the reaction NH3* + O* → NH2* + OH* on Ru(0001) precovered with 7.9 O per nm², 1.02 nm² cell
functional: r2SCAN+rVV10//rev-vdW-DF2
remark: the same calculation in rev-vdW-DF2 missed its lab check on clean surfaces' barriers; no saddle was found on the path
highest energy on the proposed pathway, referenced to products adsorbed on separate slabs: 0.54 eV
change in peak energy of the proposed reaction pathway from the clean surface, both referenced to the gas phase: 0.68 eV

amorphous InGaZnO4 (cooled at 270 K/ps), Zn atom (bonded to 4 O; 3.11 Å from the defect) at interstitial H (charge -1; as a hydroxyl; nearest metals Ga at 2.4 Å, In at 2.5 Å, Zn at 2.6 Å, In at 2.7 Å and Zn at 2.7 Å)
functional: r²SCAN
remark: not checked against measurements; a learned potential made the glass; it may ionize in a larger cell; metals trap two of the electrons, and in HSE06 such forms are almost never as stable as charge +1; includes a lasting rearrangement of the glass; without the cell's charged background, about 0.2 eV higher per unit of positive charge; with the core hole its sign may differ
ΔE_B(Zn 1s, initial state) with respect to the pristine-film Zn average: 0.13 eV
initial-state Zn 1s core-level shift (CLS) from the same atom's binding energy in the pristine structure: 0.20 eV

Si (space group Fd-3m), Nb on Si's site at the Frank partial of vacancy type, Burgers vector 1/3⟨111⟩, line along ⟨110⟩, fault plane (111), core structure: 5/7 ring, with every atom fourfold, one defect per 15.4 Å of line
functional: r²SCAN
remark: this method missed its lab check
defect–dislocation binding energy at E_F = E_V + 0.15 eV, positive for attraction: 2.23 eV
defect–dislocation binding energy at E_F = E_V + 0.54 eV, positive for attraction: 2.13 eV

interstitial N in a stack of orthorhombic Hf0.5Zr0.5O2 between TiN(111) electrodes with 5.6 more O per nm², interface 1, 1.5 Å from the electrode's surface plane, 6.3×10¹³ /cm²
functional: PBEsol
remark: one site in one model; the defect moves or rebonds away from this site; the oxide holds a little charge at the Fermi level; only its sign was checked against measurements
electron injection barrier shift (positive = EWF increase): 0.08 eV

a-In–Ga–Zn–O with cation ratio In:Ga:Zn = 2:1:1, In atom (bonded to 5 O; 3.22 Å from the defect) at interstitial H (charge -1; as H on metal; nearest metals Zn at 1.6 Å, In at 2.1 Å, Ga at 2.7 Å, Zn at 2.8 Å and In at 3.2 Å)
functional: r²SCAN
remark: such values missed their lab check, which had only other elements; a learned potential made the glass; usually not the lowest form at this charge
¹¹⁵In NQCC (C_Q): -166 MHz
η_Q: 0.18

polar orthorhombic (Pca21) Hf0.5Zr0.5O2 with Gd on 6.25% of the cation sites and compensating vacancies on 1.56% of the O sites, (111) film at +2% biaxial strain, one quasi-random Hf15Zr15Gd2O63 cell, single domain, axis 1 the long one and 3 along the polarization as counted from fluorite
functional: LDA
remark: not checked against measurements
effective d33 of a film clamped by its substrate, along the film normal: 0.66 pm/V

Ti(HN(CH3)2)(N(CH3)2)2Cp(NH) adsorbed on N/Ti-terminated TiN(100)
functional: optB88-vdW//rev-vdW-DF2
remark: the same calculation in rev-vdW-DF2 missed its lab check
formation energy ΔE_f with respect to solid titanium and gaseous CH₄, NH₃ and H₂: 6.16 eV

adsorbed Mo(CO)₆ on CH₃-terminated amorphous SiO₂, with 4.1 CH₃ per nm² bonded to surface Si, non-dissociative adsorption, θ = 0.69 nm⁻²
functional: HSE06-D3//r2SCAN+rVV10
remark: not checked against measurements; one small patch, and a learned potential made the glass
adsorption energy E_ads (negative = exothermic): -0.66 eV